Relaxed structures from a DFT study of the reaction N-SiHCl2* + H → N-SiCl2* + H2 (hydrogen abstraction by a radical; following N-H* + SiHCl3 → N-SiHCl2* + HCl; the grafted Si is bonded to one NH of the surface) on β-Si3N4(0001) with 6.0 NH2 and 6.0 NH per nm²

They can include metastable forms, forms that only their symmetry keeps from distorting, and reference structures, such as a clean host or a free molecule. Many lattices were held, and may come from another functional. Learned potentials proposed many of the starting structures, and made any amorphous part.

A slab (2 Cl, 45 H, 69 N and 46 Si atoms), relaxed in r2SCAN+rVV10 with the first 60 atoms held:
162
Lattice="13.1581 0 0 -6.5791 11.3953 0 0 0 25" pbc="T T F"
H 10.907 0.976 6
H 6.859 1.361 6
H 1.971 1.461 6
H 4.328 4.775 6
H 0.28 5.159 6
H 8.55 5.26 6
H -2.251 8.573 6
H 6.859 8.958 6
H 1.971 9.058 6
H 4.546 1.866 6.36
H -0.657 2.727 6.36
H 9.269 3.005 6.359
H -2.033 5.664 6.36
H 5.922 6.525 6.36
H 2.689 6.803 6.359
H 4.546 9.463 6.36
H -0.657 10.323 6.36
H -3.89 10.602 6.359
N 8.772 0 7.197
Si 10.487 0.212 7.197
Si 7.731 1.379 7.197
Si 1.52 2.207 7.197
N -0.203 2.392 7.197
N 4.609 2.426 7.197
N 8.752 2.779 7.197
N 2.193 3.798 7.197
Si 3.908 4.011 7.197
Si 1.152 5.177 7.197
Si 8.099 6.006 7.197
N -1.97 6.225 7.197
N 6.376 6.191 7.197
N 2.173 6.577 7.197
N -4.386 7.597 7.197
Si -2.672 7.809 7.197
Si 7.731 8.975 7.197
Si 1.52 9.804 7.197
N -0.203 9.989 7.197
N 4.609 10.023 7.197
N -4.406 10.375 7.197
N 4.386 0 8.649
N 10.985 1.02 8.649
N 1.97 1.372 8.649
N 6.783 1.406 8.649
Si 5.059 1.591 8.649
Si -1.152 2.42 8.649
Si 9.251 3.586 8.649
N -2.193 3.799 8.649
N 4.406 4.818 8.649
N 0.203 5.205 8.649
N 8.549 5.171 8.649
Si -1.52 5.389 8.649
Si 5.427 6.218 8.649
Si 2.672 7.384 8.649
N 4.386 7.597 8.649
N -2.173 8.617 8.649
N 1.97 8.969 8.649
N 6.782 9.003 8.649
Si 5.059 9.188 8.649
Si -1.152 10.017 8.649
Si -3.908 11.183 8.649
Si 10.493 0.201 10.103
Si 7.738 1.391 10.103
Si 1.505 2.208 10.102
N -0.22 2.391 10.094
N 4.619 2.415 10.094
N 8.761 2.791 10.094
N 2.192 3.799 10.131
Si 3.914 3.999 10.101
Si 1.158 5.188 10.102
Si 8.087 6.006 10.102
N -1.961 6.212 10.093
N 6.362 6.19 10.093
N 2.183 6.59 10.093
N -4.385 7.597 10.131
Si -2.664 7.797 10.102
Si 7.739 8.987 10.102
Si 1.504 9.803 10.1
N -0.219 9.989 10.093
N 4.617 10.009 10.096
N -4.4 10.39 10.094
N 2.192 11.393 10.137
Si -1.171 10.01 11.55
N 4.381 0.004 11.639
N 10.989 1.001 11.559
N 1.948 1.378 11.556
N 6.796 1.421 11.558
Si 5.076 1.588 11.555
Si -1.163 2.408 11.557
Si 9.248 3.601 11.555
N -2.192 3.799 11.644
N 4.412 4.801 11.555
N 0.217 5.226 11.557
N 8.532 5.174 11.555
Si -1.505 5.386 11.555
Si 5.422 6.205 11.555
Si 2.676 7.397 11.55
N 4.391 7.597 11.646
N -2.168 8.601 11.554
N 1.946 8.966 11.558
N 6.798 9.018 11.556
Si 5.08 9.184 11.555
Si -3.916 11.201 11.555
N -0.156 2.43 12.936
N 4.562 2.45 12.937
N 8.759 2.722 12.935
N 6.426 6.219 12.936
N -2.018 6.252 12.934
N 2.202 6.514 12.943
N -0.164 10.04 12.926
N 4.558 10.051 12.933
N -4.404 10.324 12.937
Si 10.478 0.232 13.027
Si 7.721 1.369 13.025
Si 1.537 2.211 13.02
Si 3.901 4.021 13.017
Si 1.145 5.159 13.02
Si 8.121 6.007 13.019
Si -2.679 7.825 13.02
Si 7.727 8.961 13.021
Si 1.523 9.822 13.003
N 8.771 -0.001 13.2
N 2.196 3.8 13.178
N -4.384 7.598 13.18
H 4.139 1.817 13.619
H 9.515 2.676 13.621
H -0.495 3.109 13.62
H -2.431 5.619 13.622
H 3.006 6.376 13.565
H 6.089 6.904 13.614
H -3.646 10.279 13.621
H -0.506 10.715 13.611
H 4.244 9.418 13.663
H 1.878 7.886 14.191
N 10.922 1.141 14.423
N 6.717 1.303 14.425
N 2.102 1.379 14.423
N 4.334 4.941 14.413
N 0.146 5.107 14.425
N 8.683 5.174 14.422
N -2.232 8.728 14.422
N 1.953 8.892 14.403
N 6.725 8.885 14.424
H 11.904 1.358 14.53
H -0.517 5.862 14.544
H 1.793 0.426 14.557
H 6.045 2.047 14.555
H 8.377 4.221 14.56
H 5.311 5.158 14.551
H -1.248 8.922 14.554
H 6.084 9.644 14.608
H 10.534 0.787 15.289
H 7.2 1.079 15.285
H 2.04 1.912 15.281
H 3.888 4.653 15.274
H 0.653 4.94 15.285
H 8.644 5.707 15.281
H -2.659 8.41 15.282
H 7.198 8.598 15.271
Si 2.047 9.332 16.013
H 1.339 10.578 16.345
Cl 3.986 9.626 16.673
Cl 1.283 7.823 17.18

A slab (2 Cl, 45 H, 69 N and 46 Si atoms), relaxed in r2SCAN+rVV10 with the first 60 atoms held:
162
Lattice="13.1581 0 0 -6.5791 11.3953 0 0 0 25" pbc="T T F"
H 10.907 0.976 6
H 6.859 1.361 6
H 1.971 1.461 6
H 4.328 4.775 6
H 0.28 5.159 6
H 8.55 5.26 6
H -2.251 8.573 6
H 6.859 8.958 6
H 1.971 9.058 6
H 4.546 1.866 6.36
H -0.657 2.727 6.36
H 9.269 3.005 6.359
H -2.033 5.664 6.36
H 5.922 6.525 6.36
H 2.689 6.803 6.359
H 4.546 9.463 6.36
H -0.657 10.323 6.36
H -3.89 10.602 6.359
N 8.772 0 7.197
Si 10.487 0.212 7.197
Si 7.731 1.379 7.197
Si 1.52 2.207 7.197
N -0.203 2.392 7.197
N 4.609 2.426 7.197
N 8.752 2.779 7.197
N 2.193 3.798 7.197
Si 3.908 4.011 7.197
Si 1.152 5.177 7.197
Si 8.099 6.006 7.197
N -1.97 6.225 7.197
N 6.376 6.191 7.197
N 2.173 6.577 7.197
N -4.386 7.597 7.197
Si -2.672 7.809 7.197
Si 7.731 8.975 7.197
Si 1.52 9.804 7.197
N -0.203 9.989 7.197
N 4.609 10.023 7.197
N -4.406 10.375 7.197
N 4.386 0 8.649
N 10.985 1.02 8.649
N 1.97 1.372 8.649
N 6.783 1.406 8.649
Si 5.059 1.591 8.649
Si -1.152 2.42 8.649
Si 9.251 3.586 8.649
N -2.193 3.799 8.649
N 4.406 4.818 8.649
N 0.203 5.205 8.649
N 8.549 5.171 8.649
Si -1.52 5.389 8.649
Si 5.427 6.218 8.649
Si 2.672 7.384 8.649
N 4.386 7.597 8.649
N -2.173 8.617 8.649
N 1.97 8.969 8.649
N 6.782 9.003 8.649
Si 5.059 9.188 8.649
Si -1.152 10.017 8.649
Si -3.908 11.183 8.649
Si 10.493 0.201 10.103
Si 7.738 1.391 10.104
Si 1.505 2.207 10.102
N -0.22 2.39 10.095
N 4.62 2.414 10.094
N 8.76 2.792 10.094
N 2.193 3.798 10.132
Si 3.914 3.998 10.101
Si 1.158 5.188 10.102
Si 8.087 6.007 10.102
N -1.962 6.212 10.094
N 6.362 6.19 10.093
N 2.182 6.589 10.093
N -4.385 7.598 10.131
Si -2.664 7.797 10.103
Si 7.74 8.988 10.101
Si 1.504 9.804 10.099
N -0.22 9.988 10.094
N 4.617 10.01 10.094
N -4.399 10.391 10.094
N 2.193 11.393 10.136
Si 2.675 7.397 11.549
N 4.384 0.003 11.643
N 10.988 1.001 11.559
N 1.95 1.377 11.556
N 6.798 1.419 11.558
Si 5.078 1.588 11.556
Si -1.164 2.408 11.558
Si 9.246 3.602 11.555
N -2.193 3.799 11.646
N 4.411 4.803 11.554
N 0.216 5.224 11.557
N 8.532 5.175 11.555
Si -1.506 5.386 11.556
Si 5.421 6.205 11.555
N 4.391 7.598 11.646
N -2.168 8.6 11.556
N 1.948 8.968 11.555
N 6.797 9.018 11.555
Si 5.079 9.186 11.553
Si -1.169 10.008 11.553
Si -3.914 11.201 11.556
N -0.156 2.426 12.937
N 4.565 2.454 12.935
N 8.754 2.723 12.934
N 6.425 6.22 12.935
N -2.019 6.252 12.936
N 2.198 6.513 12.94
N -0.162 10.029 12.932
N 4.559 10.054 12.932
N -4.405 10.324 12.937
Si 10.476 0.233 13.027
Si 7.717 1.369 13.03
Si 1.539 2.21 13.021
Si 3.901 4.023 13.017
Si 1.144 5.157 13.019
Si 8.12 6.007 13.02
Si -2.679 7.827 13.023
Si 7.726 8.961 13.019
Si 1.526 9.821 13.002
N 8.77 -0.001 13.204
N 2.196 3.8 13.179
N -4.385 7.598 13.182
H 4.153 1.821 13.623
H 9.505 2.69 13.625
H -0.496 3.102 13.622
H -2.435 5.619 13.622
H 2.998 6.384 13.569
H 6.084 6.897 13.619
H 4.217 9.412 13.642
H -3.645 10.277 13.619
H -0.506 10.7 13.621
H 1.854 7.882 14.176
N 10.921 1.137 14.423
N 6.717 1.305 14.425
N 2.103 1.381 14.425
N 4.332 4.943 14.411
N 0.145 5.108 14.424
N 8.679 5.175 14.424
N -2.244 8.73 14.426
N 1.991 8.883 14.385
N 6.722 8.896 14.427
H -0.527 5.855 14.538
H 1.799 0.427 14.564
H 11.898 1.356 14.56
H 6.047 2.042 14.586
H 8.362 4.226 14.568
H 5.307 5.16 14.564
H -1.269 8.945 14.587
H 6.097 9.675 14.588
H 10.472 0.855 15.284
H 7.134 0.967 15.281
H 2.057 1.916 15.282
H 3.861 4.692 15.27
H 0.651 4.942 15.286
H 8.64 5.712 15.28
H -2.696 8.435 15.281
H 7.218 8.65 15.274
Si 2.161 9.286 15.999
H 3.185 10.31 16.265
Cl 0.434 10.021 16.866
Cl 2.673 7.592 17.04

A slab (2 Cl, 45 H, 69 N and 46 Si atoms), relaxed in r2SCAN+rVV10 with the first 60 atoms held:
162
Lattice="13.1581 0 0 -6.5791 11.3953 0 0 0 25" pbc="T T F"
H 10.907 0.976 6
H 6.859 1.361 6
H 1.971 1.461 6
H 4.328 4.775 6
H 0.28 5.159 6
H 8.55 5.26 6
H -2.251 8.573 6
H 6.859 8.958 6
H 1.971 9.058 6
H 4.546 1.866 6.36
H -0.657 2.727 6.36
H 9.269 3.005 6.359
H -2.033 5.664 6.36
H 5.922 6.525 6.36
H 2.689 6.803 6.359
H 4.546 9.463 6.36
H -0.657 10.323 6.36
H -3.89 10.602 6.359
N 8.772 0 7.197
Si 10.487 0.212 7.197
Si 7.731 1.379 7.197
Si 1.52 2.207 7.197
N -0.203 2.392 7.197
N 4.609 2.426 7.197
N 8.752 2.779 7.197
N 2.193 3.798 7.197
Si 3.908 4.011 7.197
Si 1.152 5.177 7.197
Si 8.099 6.006 7.197
N -1.97 6.225 7.197
N 6.376 6.191 7.197
N 2.173 6.577 7.197
N -4.386 7.597 7.197
Si -2.672 7.809 7.197
Si 7.731 8.975 7.197
Si 1.52 9.804 7.197
N -0.203 9.989 7.197
N 4.609 10.023 7.197
N -4.406 10.375 7.197
N 4.386 0 8.649
N 10.985 1.02 8.649
N 1.97 1.372 8.649
N 6.783 1.406 8.649
Si 5.059 1.591 8.649
Si -1.152 2.42 8.649
Si 9.251 3.586 8.649
N -2.193 3.799 8.649
N 4.406 4.818 8.649
N 0.203 5.205 8.649
N 8.549 5.171 8.649
Si -1.52 5.389 8.649
Si 5.427 6.218 8.649
Si 2.672 7.384 8.649
N 4.386 7.597 8.649
N -2.173 8.617 8.649
N 1.97 8.969 8.649
N 6.782 9.003 8.649
Si 5.059 9.188 8.649
Si -1.152 10.017 8.649
Si -3.908 11.183 8.649
Si 10.493 0.201 10.103
Si 7.738 1.391 10.103
Si 1.505 2.208 10.102
N -0.22 2.391 10.094
N 4.619 2.414 10.094
N 8.761 2.791 10.094
N 2.193 3.799 10.131
Si 3.914 3.999 10.101
Si 1.158 5.188 10.102
Si 8.087 6.007 10.102
N -1.961 6.212 10.093
N 6.362 6.19 10.093
N 2.183 6.59 10.093
N -4.385 7.597 10.131
Si -2.664 7.797 10.102
Si 7.739 8.988 10.102
Si 1.504 9.803 10.1
N -0.219 9.989 10.093
N 4.617 10.01 10.096
N -4.4 10.39 10.094
N 2.192 11.393 10.137
Si 2.676 7.397 11.55
N 4.381 0.004 11.64
N 10.989 1.001 11.559
N 1.949 1.378 11.556
N 6.796 1.421 11.558
Si 5.076 1.588 11.555
Si -1.164 2.408 11.557
Si 9.248 3.602 11.555
N -2.192 3.799 11.644
N 4.412 4.801 11.555
N 0.217 5.226 11.557
N 8.532 5.174 11.555
Si -1.505 5.387 11.555
Si 5.422 6.204 11.555
N 4.391 7.597 11.646
N -2.168 8.601 11.555
N 1.946 8.966 11.558
N 6.797 9.018 11.556
Si 5.08 9.185 11.555
Si -1.171 10.01 11.55
Si -3.916 11.201 11.555
N -0.156 2.429 12.936
N 4.564 2.45 12.938
N 8.759 2.722 12.936
N 6.426 6.219 12.936
N -2.018 6.252 12.934
N 2.202 6.513 12.943
N -0.164 10.04 12.926
N 4.558 10.051 12.933
N -4.404 10.324 12.937
Si 10.478 0.232 13.027
Si 7.721 1.369 13.025
Si 1.537 2.211 13.02
Si 3.901 4.021 13.017
Si 1.144 5.158 13.02
Si 8.121 6.007 13.019
Si -2.68 7.825 13.02
Si 7.726 8.961 13.021
Si 1.523 9.822 13.003
N 8.771 -0.001 13.201
N 2.196 3.8 13.178
N -4.384 7.598 13.18
H 4.143 1.817 13.62
H 9.514 2.677 13.622
H -0.496 3.107 13.621
H -2.43 5.619 13.622
H 3.007 6.374 13.563
H 6.088 6.903 13.615
H -3.647 10.281 13.622
H -0.506 10.715 13.612
H 4.243 9.418 13.663
H 1.882 7.883 14.181
N 10.922 1.141 14.423
N 6.719 1.303 14.427
N 2.102 1.38 14.424
N 4.333 4.942 14.412
N 0.145 5.107 14.424
N 8.683 5.175 14.422
N -2.234 8.727 14.422
N 1.955 8.888 14.4
N 6.725 8.885 14.424
H 11.905 1.358 14.529
H -0.517 5.863 14.541
H 1.791 0.428 14.56
H 6.049 2.047 14.562
H 8.376 4.222 14.562
H 5.31 5.159 14.552
H -1.251 8.923 14.556
H 6.082 9.642 14.608
H 10.535 0.787 15.289
H 7.202 1.073 15.285
H 2.043 1.915 15.281
H 3.885 4.658 15.274
H 0.653 4.943 15.284
H 8.645 5.708 15.281
H -2.662 8.41 15.282
H 7.198 8.599 15.272
Si 2.049 9.314 16.014
H 1.32 10.545 16.362
Cl 3.984 9.635 16.67
Cl 1.315 7.78 17.167

A slab (2 Cl, 45 H, 69 N and 46 Si atoms), relaxed in r2SCAN+rVV10 with the first 60 atoms held:
162
Lattice="13.1581 0 0 -6.5791 11.3953 0 0 0 25" pbc="T T F"
H 10.907 0.976 6
H 6.859 1.361 6
H 1.971 1.461 6
H 4.328 4.775 6
H 0.28 5.159 6
H 8.55 5.26 6
H -2.251 8.573 6
H 6.859 8.958 6
H 1.971 9.058 6
H 4.546 1.866 6.36
H -0.657 2.727 6.36
H 9.268 3.005 6.359
H -2.033 5.664 6.36
H 5.922 6.525 6.36
H 2.69 6.803 6.359
H 4.546 9.463 6.36
H -0.657 10.323 6.36
H -3.89 10.602 6.359
N 8.772 0 7.197
Si 10.487 0.212 7.197
Si 7.731 1.378 7.197
Si 1.52 2.207 7.197
N -0.203 2.392 7.197
N 4.609 2.426 7.197
N 8.752 2.779 7.197
N 2.193 3.798 7.197
Si 3.908 4.011 7.197
Si 1.152 5.177 7.197
Si 8.099 6.006 7.197
N -1.97 6.225 7.197
N 6.376 6.19 7.197
N 2.173 6.577 7.197
N -4.386 7.597 7.197
Si -2.672 7.809 7.197
Si 7.731 8.975 7.197
Si 1.52 9.804 7.197
N -0.203 9.989 7.197
N 4.609 10.023 7.197
N -4.406 10.375 7.197
N 4.386 0 8.649
N 10.985 1.02 8.649
N 1.97 1.372 8.649
N 6.782 1.406 8.649
Si 5.059 1.591 8.649
Si -1.152 2.42 8.649
Si 9.251 3.586 8.649
N -2.193 3.798 8.649
N 4.406 4.818 8.649
N 0.203 5.205 8.649
N 8.549 5.171 8.649
Si -1.52 5.39 8.649
Si 5.427 6.218 8.649
Si 2.672 7.384 8.649
N 4.386 7.597 8.649
N -2.173 8.617 8.649
N 1.97 8.969 8.649
N 6.782 9.003 8.649
Si 5.059 9.188 8.649
Si -1.152 10.017 8.649
Si -3.908 11.183 8.649
Si 10.493 0.201 10.103
Si 7.737 1.391 10.104
Si 1.504 2.207 10.103
N -0.22 2.39 10.095
N 4.619 2.414 10.095
N 8.76 2.792 10.094
N 2.192 3.798 10.132
Si 3.914 3.998 10.102
Si 1.158 5.188 10.102
Si 8.087 6.007 10.102
N -1.962 6.212 10.094
N 6.361 6.19 10.093
N 2.182 6.589 10.093
N -4.386 7.598 10.131
Si -2.665 7.798 10.103
Si 7.739 8.988 10.102
Si 1.504 9.804 10.099
N -0.22 9.989 10.094
N 4.617 10.01 10.095
N -4.4 10.39 10.094
N 2.192 11.393 10.137
Si 2.675 7.397 11.549
N 4.383 0.003 11.643
N 10.988 1.001 11.559
N 1.949 1.377 11.556
N 6.797 1.42 11.558
Si 5.078 1.587 11.556
Si -1.164 2.408 11.558
Si 9.246 3.602 11.556
N -2.193 3.799 11.646
N 4.41 4.803 11.554
N 0.215 5.224 11.557
N 8.532 5.175 11.555
Si -1.507 5.387 11.557
Si 5.42 6.205 11.555
N 4.39 7.598 11.646
N -2.168 8.6 11.557
N 1.948 8.968 11.555
N 6.797 9.018 11.556
Si 5.079 9.185 11.553
Si -1.169 10.008 11.553
Si -3.914 11.2 11.556
N -0.156 2.426 12.937
N 4.564 2.453 12.935
N 8.754 2.723 12.935
N 6.425 6.22 12.935
N -2.019 6.252 12.937
N 2.198 6.512 12.94
N -0.162 10.029 12.932
N 4.559 10.054 12.932
N -4.405 10.323 12.938
Si 10.476 0.233 13.027
Si 7.717 1.37 13.03
Si 1.538 2.21 13.021
Si 3.9 4.022 13.017
Si 1.143 5.157 13.019
Si 8.12 6.007 13.02
Si -2.68 7.827 13.024
Si 7.725 8.96 13.02
Si 1.526 9.821 13.001
N 8.769 -0.001 13.204
N 2.195 3.8 13.179
N -4.386 7.598 13.183
H 4.152 1.821 13.623
H 9.506 2.689 13.625
H -0.496 3.102 13.622
H -2.434 5.619 13.622
H 2.999 6.383 13.568
H 6.083 6.896 13.619
H 4.214 9.412 13.641
H -3.644 10.274 13.619
H -0.506 10.701 13.62
H 1.854 7.88 14.172
N 10.919 1.138 14.423
N 6.715 1.305 14.423
N 2.104 1.38 14.424
N 4.332 4.942 14.412
N 0.146 5.107 14.425
N 8.679 5.174 14.424
N -2.243 8.73 14.426
N 1.991 8.88 14.383
N 6.719 8.895 14.426
H -0.526 5.855 14.541
H 1.802 0.425 14.559
H 11.897 1.357 14.56
H 6.045 2.043 14.583
H 8.362 4.225 14.568
H 5.308 5.156 14.564
H -1.268 8.944 14.585
H 6.097 9.676 14.587
H 10.47 0.857 15.284
H 7.13 0.966 15.28
H 2.053 1.912 15.282
H 3.863 4.687 15.271
H 0.652 4.939 15.286
H 8.643 5.711 15.281
H -2.694 8.436 15.282
H 7.21 8.643 15.274
Si 2.171 9.28 15.996
H 3.219 10.279 16.265
Cl 0.46 10.056 16.86
Cl 2.643 7.573 17.035

A slab (2 Cl, 46 H, 69 N and 46 Si atoms, net moment 1 μB), relaxed in r2SCAN+rVV10 with the first 60 atoms held:
163
Lattice="13.1581 0 0 -6.5791 11.3953 0 0 0 25" pbc="T T F"
H 10.907 0.976 6
H 6.859 1.361 6
H 1.971 1.461 6
H 4.328 4.775 6
H 0.28 5.159 6
H 8.55 5.26 6
H -2.251 8.573 6
H 6.859 8.958 6
H 1.971 9.058 6
H 4.546 1.866 6.36
H -0.657 2.727 6.36
H 9.268 3.005 6.359
H -2.033 5.664 6.36
H 5.922 6.525 6.36
H 2.69 6.803 6.359
H 4.546 9.463 6.36
H -0.657 10.323 6.36
H -3.89 10.602 6.359
N 8.772 0 7.197
Si 10.487 0.212 7.197
Si 7.731 1.378 7.197
Si 1.52 2.207 7.197
N -0.203 2.392 7.197
N 4.609 2.426 7.197
N 8.752 2.779 7.197
N 2.193 3.798 7.197
Si 3.908 4.011 7.197
Si 1.152 5.177 7.197
Si 8.099 6.006 7.197
N -1.97 6.225 7.197
N 6.376 6.19 7.197
N 2.173 6.577 7.197
N -4.386 7.597 7.197
Si -2.672 7.809 7.197
Si 7.731 8.975 7.197
Si 1.52 9.804 7.197
N -0.203 9.989 7.197
N 4.609 10.023 7.197
N -4.406 10.375 7.197
N 4.386 0 8.649
N 10.985 1.02 8.649
N 1.97 1.372 8.649
N 6.782 1.406 8.649
Si 5.059 1.591 8.649
Si -1.152 2.42 8.649
Si 9.251 3.586 8.649
N -2.193 3.798 8.649
N 4.406 4.818 8.649
N 0.203 5.205 8.649
N 8.549 5.171 8.649
Si -1.52 5.39 8.649
Si 5.427 6.218 8.649
Si 2.672 7.384 8.649
N 4.386 7.597 8.649
N -2.173 8.617 8.649
N 1.97 8.969 8.649
N 6.782 9.003 8.649
Si 5.059 9.188 8.649
Si -1.152 10.017 8.649
Si -3.908 11.183 8.649
Si 10.493 0.201 10.103
Si 7.737 1.39 10.103
Si 1.505 2.207 10.103
N -0.221 2.391 10.095
N 4.619 2.413 10.095
N 8.76 2.791 10.093
N 2.192 3.798 10.132
Si 3.914 3.998 10.102
Si 1.158 5.188 10.102
Si 8.087 6.008 10.101
N -1.962 6.212 10.094
N 6.361 6.19 10.093
N 2.183 6.589 10.094
N -4.385 7.598 10.13
Si -2.665 7.798 10.103
Si 7.739 8.988 10.101
Si 1.504 9.804 10.099
N -0.22 9.989 10.095
N 4.618 10.011 10.096
N -4.4 10.391 10.095
N 2.193 11.394 10.137
Si 2.676 7.398 11.549
N 4.382 0.002 11.645
N 10.989 1.002 11.56
N 1.948 1.376 11.557
N 6.797 1.417 11.558
Si 5.077 1.586 11.557
Si -1.164 2.41 11.558
Si 9.245 3.603 11.553
N -2.194 3.799 11.647
N 4.411 4.802 11.554
N 0.216 5.224 11.557
N 8.533 5.176 11.553
Si -1.506 5.387 11.556
Si 5.421 6.204 11.555
N 4.392 7.599 11.648
N -2.168 8.6 11.556
N 1.95 8.969 11.555
N 6.797 9.015 11.555
Si 5.081 9.186 11.555
Si -1.169 10.008 11.554
Si -3.916 11.199 11.558
N -0.157 2.433 12.939
N 4.563 2.452 12.936
N 8.748 2.725 12.931
N 6.426 6.217 12.935
N -2.017 6.252 12.937
N 2.199 6.513 12.94
N -0.16 10.028 12.932
N 4.565 10.058 12.934
N -4.41 10.323 12.939
Si 10.475 0.232 13.026
Si 7.715 1.368 13.03
Si 1.538 2.209 13.022
Si 3.901 4.022 13.018
Si 1.145 5.158 13.018
Si 8.121 6.006 13.018
Si -2.678 7.827 13.024
Si 7.726 8.957 13.019
Si 1.528 9.82 13.002
N 8.77 0 13.206
N 2.195 3.8 13.178
N -4.383 7.596 13.18
H 4.153 1.82 13.624
H 9.494 2.704 13.626
H -0.48 3.138 13.605
H -2.433 5.62 13.622
H 3 6.383 13.568
H 6.086 6.895 13.618
H -3.654 10.283 13.626
H -0.507 10.695 13.622
H 4.238 9.419 13.653
H 1.858 7.882 14.179
N 10.915 1.145 14.419
N 6.718 1.306 14.425
N 2.1 1.379 14.427
N 4.331 4.941 14.412
N 0.146 5.106 14.424
N 8.68 5.172 14.424
N -2.243 8.73 14.426
N 1.995 8.883 14.384
N 6.72 8.873 14.424
H 11.861 1.475 14.544
H -0.525 5.855 14.538
H 1.775 0.433 14.572
H 6.045 2.039 14.59
H 8.346 4.23 14.574
H 5.306 5.16 14.564
H -1.268 8.942 14.59
H 6.114 9.661 14.616
H 7.12 0.945 15.279
H 10.425 0.977 15.285
H 2.047 1.919 15.281
H 3.862 4.69 15.271
H 0.652 4.939 15.285
H 8.646 5.715 15.277
H -2.7 8.442 15.282
H 7.216 8.602 15.265
H 5.778 11.219 15.869
Si 2.184 9.291 15.994
H 3.224 10.301 16.252
Cl 0.468 10.056 16.861
Cl 2.674 7.59 17.034

A slab (2 Cl, 46 H, 69 N and 46 Si atoms, net moment 1 μB), relaxed in r2SCAN+rVV10 with the first 60 atoms held:
163
Lattice="13.1581 0 0 -6.5791 11.3953 0 0 0 25" pbc="T T F"
H 10.907 0.976 6
H 6.859 1.361 6
H 1.971 1.461 6
H 4.328 4.775 6
H 0.28 5.159 6
H 8.55 5.26 6
H -2.251 8.573 6
H 6.859 8.958 6
H 1.971 9.058 6
H 4.546 1.866 6.36
H -0.657 2.727 6.36
H 9.268 3.005 6.359
H -2.033 5.664 6.36
H 5.922 6.525 6.36
H 2.69 6.803 6.359
H 4.546 9.463 6.36
H -0.657 10.323 6.36
H -3.89 10.602 6.359
N 8.772 0 7.197
Si 10.487 0.212 7.197
Si 7.731 1.378 7.197
Si 1.52 2.207 7.197
N -0.203 2.392 7.197
N 4.609 2.426 7.197
N 8.752 2.779 7.197
N 2.193 3.798 7.197
Si 3.908 4.011 7.197
Si 1.152 5.177 7.197
Si 8.099 6.006 7.197
N -1.97 6.225 7.197
N 6.376 6.19 7.197
N 2.173 6.577 7.197
N -4.386 7.597 7.197
Si -2.672 7.809 7.197
Si 7.731 8.975 7.197
Si 1.52 9.804 7.197
N -0.203 9.989 7.197
N 4.609 10.023 7.197
N -4.406 10.375 7.197
N 4.386 0 8.649
N 10.985 1.02 8.649
N 1.97 1.372 8.649
N 6.782 1.406 8.649
Si 5.059 1.591 8.649
Si -1.152 2.42 8.649
Si 9.251 3.586 8.649
N -2.193 3.798 8.649
N 4.406 4.818 8.649
N 0.203 5.205 8.649
N 8.549 5.171 8.649
Si -1.52 5.39 8.649
Si 5.427 6.218 8.649
Si 2.672 7.384 8.649
N 4.386 7.597 8.649
N -2.173 8.617 8.649
N 1.97 8.969 8.649
N 6.782 9.003 8.649
Si 5.059 9.188 8.649
Si -1.152 10.017 8.649
Si -3.908 11.183 8.649
Si 10.491 0.203 10.102
Si 7.737 1.391 10.103
Si 1.504 2.208 10.102
N -0.22 2.391 10.096
N 4.619 2.414 10.095
N 8.759 2.792 10.094
N 2.192 3.799 10.131
Si 3.913 3.998 10.102
Si 1.158 5.189 10.103
Si 8.087 6.006 10.102
N -1.961 6.211 10.094
N 6.361 6.19 10.094
N 2.182 6.591 10.096
N -4.384 7.596 10.129
Si -2.664 7.797 10.102
Si 7.741 8.986 10.1
Si 1.504 9.803 10.101
N -0.22 9.988 10.094
N 4.617 10.011 10.094
N -4.4 10.39 10.094
N 2.191 11.393 10.134
Si 5.083 9.185 11.549
N 4.382 0.004 11.643
N 10.982 1.006 11.556
N 1.949 1.378 11.556
N 6.797 1.419 11.557
Si 5.077 1.588 11.557
Si -1.165 2.408 11.558
Si 9.245 3.601 11.556
N -2.194 3.799 11.647
N 4.409 4.804 11.554
N 0.215 5.224 11.558
N 8.532 5.174 11.555
Si -1.506 5.386 11.557
Si 5.42 6.205 11.555
Si 2.674 7.4 11.553
N -2.169 8.6 11.556
N 1.948 8.97 11.56
N 6.8 9.01 11.553
Si -1.171 10.009 11.552
Si -3.915 11.202 11.556
N 4.39 7.599 11.65
N -0.159 2.418 12.939
N 4.566 2.455 12.937
N 8.751 2.724 12.936
N 6.425 6.218 12.936
N -2.019 6.252 12.936
N 2.192 6.518 12.947
N -0.164 10.032 12.929
N 4.583 10.069 12.922
N -4.407 10.325 12.937
Si 10.48 0.236 13.026
Si 7.718 1.366 13.028
Si 1.536 2.209 13.022
Si 3.899 4.022 13.018
Si 1.141 5.157 13.021
Si 8.12 6.006 13.02
Si -2.68 7.826 13.022
Si 7.727 8.96 13.018
Si 1.523 9.827 13.006
N 8.775 -0.001 13.192
N 2.194 3.8 13.178
N -4.386 7.597 13.183
H 4.156 1.822 13.625
H 9.502 2.691 13.626
H -0.505 3.083 13.632
H -2.433 5.619 13.622
H 2.993 6.384 13.573
H 6.078 6.889 13.622
H -3.65 10.281 13.621
H -0.508 10.7 13.62
H 4.37 9.442 13.691
H 1.807 7.886 14.198
N 10.907 1.12 14.438
N 6.72 1.288 14.425
N 2.104 1.382 14.426
N 4.328 4.946 14.411
N 0.144 5.103 14.427
N 8.679 5.174 14.425
N -2.237 8.729 14.424
N 1.912 8.89 14.42
N 6.727 8.901 14.432
H -0.524 5.854 14.545
H 1.796 0.43 14.569
H 11.88 1.325 14.616
H 6.057 2.03 14.594
H 8.362 4.225 14.57
H 5.306 5.151 14.566
H -1.256 8.927 14.572
H 6.165 9.715 14.639
H 10.405 0.879 15.283
H 7.174 0.973 15.273
H 2.057 1.919 15.282
H 3.859 4.691 15.27
H 0.652 4.936 15.287
H 8.647 5.711 15.281
H -2.682 8.425 15.281
H 7.219 8.6 15.264
Si 2.715 9.207 15.861
Cl 1.904 10.807 16.922
H 5.53 10.788 16.915
Cl 2.576 7.519 17.049
H 6.156 11.057 17.217
